Ba2Sr6Ag in Fm-3m / r2SCAN+rVV10 / K_0: 13 GPa
Hg24Cd7MoSe32 in Cm / r2SCAN+rVV10 / K_0: 49 GPa
Gd7Sc8RuO16 in Pm / r2SCAN / K_0: 108 GPa
Al24TiB7N32 in P1 / r2SCAN / K_0: 205 GPa
SmTh3N4 in Pm-3m / r2SCAN / K_0: 181 GPa
Y3PtO in Cmcm / r2SCAN+rVV10 / K_0: 101 GPa
PtTe5 in P2/m / r2SCAN / K_0: 35 GPa
PrNiGe in Pnma / r2SCAN / K_0: 70 GPa
SrMg6Si2 in C2/m / r2SCAN / K_0: 42 GPa
Ni2Co3O8 in Imm2 / r2SCAN / K_0: 178 GPa
Th3Pd12Hg in P4/mmm / r2SCAN / K_0: 147 GPa
NaYO2 in C2/c / r2SCAN / K_0: 101 GPa
Re2Al in I4/mmm / r2SCAN / K_0: 275 GPa
Zr2SiAsTe2 in P-4m2 / r2SCAN / K_0: 37 GPa
Sc2CBi in P63/mmc / r2SCAN+rVV10 / K_0: 100 GPa
V3Co in Pm-3n / r2SCAN / K_0: 229 GPa
La4RhTe3 in P2/c / r2SCAN+rVV10 / K_0: 52 GPa
Ti2Al4C5 in R-3m / r2SCAN / K_0: 200 GPa
Ag8Nb(BC4N4)7(CN)4 in R3 / r2SCAN / K_0: 12 GPa
Ni5Be4Zn in P4/mmm / r2SCAN / K_0: 191 GPa
Ba7Hg31 in P-6m2 / r2SCAN / K_0: 33 GPa
ScOsSi in Pnma / r2SCAN / K_0: 180 GPa
Hf2TiO6 in P42/mnm / r2SCAN+rVV10 / K_0: 234 GPa
Ti5Sn in Cmmm / r2SCAN / K_0: 112 GPa
KNaGeO3 in Pna21 / r2SCAN / K_0: 50 GPa
Cu8Ge in I4/mmm / r2SCAN / K_0: 156 GPa
Ta8Nb3W2 in P-1 / r2SCAN / K_0: 209 GPa
Sm16MoZn7Sb32 in I-42m / r2SCAN+rVV10 / K_0: 65 GPa
Ti63Fe in Fmm2 / PBEsol / K_0: 118 GPa
HfTe4 in P21/m / r2SCAN+rVV10 / K_0: 24 GPa
Ti3BeP2 in Pnma / r2SCAN / K_0: 164 GPa
FeNiSi in Pnma / PBEsol / K_0: 192 GPa